Formula; Space group; System; Functional; Remark; Result
Ca2MgNi4In3; P-4m2; -; r2SCAN-L; -; DOS within ~0.2 eV of E_F 0.611 states/eV per atom
CuRuW; I4mm; -; AM05; -; "DOS within ~0.2 eV of E_F 0.902 states/eV per atom; average Fermi velocity 2.211 10⁵ m/s"
MnRu; Imma; constrained to the VRu lattice; r2SCAN; -; "DOS within ~0.2 eV of E_F 0.716 states/eV per atom; average Fermi velocity 3.643 10⁵ m/s; spin polarisation of the electronic states near the Fermi level 15.70 %; largest on-site spin moment 3.553 Bohr magnetons"
Au3Ti2; Cmcm; -; r2SCAN; -; "DOS within ~0.2 eV of E_F 0.515 states/eV per atom; spin polarisation of the electronic states near the Fermi level 22.65 %; largest on-site spin moment 0.766 Bohr magnetons"
ordered Ta0.5Nb0.5C; P-3m1; at 4 GPa; PBEsol; doubtful; DOS within ~0.2 eV of E_F 0.474 states/eV per atom
GePt; P63/mmc; constrained to the ZrGe lattice; WC; -; DOS within ~0.2 eV of E_F 0.538 states/eV per atom
Ni6Ga2Zn; C2/m; -; HSEsol; -; DOS within ~0.2 eV of E_F 0.448 states/eV per atom
BaGe2; P6/mmm; -; PBEsol; -; "DOS within ~0.2 eV of E_F 0.477 states/eV per atom; average Fermi velocity 5.425 10⁵ m/s; Hill shear modulus 14.26 GPa; Young's modulus E in the Hill approximation 38.55 GPa; energy relative to the I41/amd phase 34.39 meV atom⁻¹; polycrystalline Poisson's ratio ν (Hill average) 0.352"
Ti4IrAu; P4/mmm; -; PBEsol; doubtful: the average over energy may be far from the value at the Fermi level itself, and can even change the other way; DOS within ~0.2 eV of E_F 0.500 states/eV per atom
Al3Pt4Ti; P4/mmm; -; LDA (VWN); -; DOS within ~0.2 eV of E_F 0.472 states/eV per atom
BiSnTl; I4mm; -; M06-SX; -; "DOS within ~0.2 eV of E_F 0.474 states/eV per atom; average Fermi velocity 11.19 10⁵ m/s"
AlSc5SnZr; Amm2; constrained to the MgZrSc5Sn lattice; PBEsol; -; DOS within ~0.2 eV of E_F 1.635 states/eV per atom